DFT-PBE predicts that MoPt2-type VPt$_{2}$(010) surface (thickness t = 7.6 Å) has a DOS within ~0.2 eV of E$_{F}$ of 1.113 states/eV per atom.